Computed values

orthorhombic MoCaO3
functional: r2SCAN+U, with HSE06's ε∞
highest vibration at Γ, with the longitudinal shift: 782 cm⁻¹
largest principal refractive index: 2.64

boron monophosphide (R3m, rhombohedral), (11-20) surface plane
functional: r2SCAN+rVV10
surface energy: 2.08 J/m2